RPBE gives Ru$_2$PtNi [P4/mmm, no. 123] a C13 of 201.7 GPa, a C33 of 346.4 GPa, a C44 of 166.2 GPa, a Poisson's ratio ν$_H$ in the Hill approximation of 0.295, a polycrystalline longitudinal sound velocity of 5.527 km s⁻¹ and a polycrystalline shear wave velocity of 2.979 km s⁻¹.

PBE gives TaSiC$_2$ [P$\bar{4}$m2, no. 115] a C13 of 139.6 GPa, a C33 of 326.1 GPa, a C44 of 69.47 GPa, a Poisson's ratio ν$_H$ in the Hill approximation of 0.356, a polycrystalline longitudinal sound velocity of 5.957 km s⁻¹ and a polycrystalline shear wave velocity of 2.816 km s⁻¹.

PBEsol gives Mg2Be2TeSe3 [R3m] a C13 of 32.43 GPa, a C33 of 121.7 GPa, a C44 of 16.51 GPa, a Poisson's ratio ν$_H$ in the Hill approximation of 0.315, a polycrystalline longitudinal sound velocity of 4.598 km s⁻¹ and a polycrystalline shear wave velocity of 2.389 km s⁻¹.

r²SCAN predicts that ZrSiC$_2$ [P6$_3$mc, no. 186] has a C13 of 93.36 GPa, a C33 of 365.9 GPa, a C44 of 6.31 GPa and a Poisson's ratio ν$_H$ in the Hill approximation of 0.422.

PBE gives K3SI [R3] a C13 of 8.80 GPa, a C33 of 14.62 GPa, a C44 of 7.63 GPa, a Poisson's ratio ν$_H$ in the Hill approximation of 0.287, a polycrystalline longitudinal sound velocity of 2.864 km s⁻¹ and a polycrystalline shear wave velocity of 1.566 km s⁻¹.

LDA predicts that HgZnS$_2$ [P3m1, no. 156] has a C13 of 53.06 GPa, a C33 of 139.4 GPa, a C44 of 21.02 GPa, a Poisson's ratio ν$_H$ in the Hill approximation of 0.353, a polycrystalline longitudinal sound velocity of 4.038 km s⁻¹ and a polycrystalline shear wave velocity of 1.925 km s⁻¹.

PBE gives CsS$_2$O$_6$ [R$\bar{3}$m, no. 166] a C13 of 71.65 GPa, a C33 of 231.7 GPa, a C44 of 36.35 GPa, a Poisson's ratio ν$_H$ in the Hill approximation of 0.293, a polycrystalline longitudinal sound velocity of 6.515 km s⁻¹ and a polycrystalline shear wave velocity of 3.523 km s⁻¹.

PBEsol gives Mg$_3$P$_2$ [P$\bar{3}$m1, no. 164] a C13 of 33.25 GPa, a C33 of 104.0 GPa, a C44 of 33.21 GPa, a Poisson's ratio ν$_H$ in the Hill approximation of 0.297, a polycrystalline longitudinal sound velocity of 6.700 km s⁻¹ and a polycrystalline shear wave velocity of 3.601 km s⁻¹.

PBE gives KLaSTe [R3m, no. 160] a C13 of 16.94 GPa, a C33 of 44.60 GPa and a C44 of 16.82 GPa.

PBEsol gives Mg6SSe5 [R3] a C13 of 36.48 GPa, a C33 of 68.79 GPa, a C44 of 14.28 GPa, a Poisson's ratio ν$_H$ in the Hill approximation of 0.361, a polycrystalline longitudinal sound velocity of 4.707 km s⁻¹ and a polycrystalline shear wave velocity of 2.193 km s⁻¹.

PBE predicts that trigonal BeHgS4Zn2 [#156] has a C13 of 41.20 GPa, a C33 of 149.9 GPa, a C44 of 26.44 GPa, a Poisson's ratio ν$_H$ in the Hill approximation of 0.308, a polycrystalline longitudinal sound velocity of 4.664 km s⁻¹ and a polycrystalline shear wave velocity of 2.455 km s⁻¹.

PBEsol gives PbB2GeO6 [R-3] a C13 of 93.74 GPa, a C33 of 134.7 GPa, a C44 of 42.32 GPa, a Poisson's ratio ν$_H$ in the Hill approximation of 0.311, a polycrystalline longitudinal sound velocity of 5.930 km s⁻¹ and a polycrystalline shear wave velocity of 3.106 km s⁻¹.